DFT results

1. orthorhombic ordered Ba1.5Sr0.5IrO4 (space group Amm2): SevenNet-l3i5 (machine-learned potential) (remark: doubtful: the cell and its end members may not have kept one structure) energy of mixing from Ba2IrO4 and Sr2IrO4 in the I4/mmm structure 6.626 meV/atom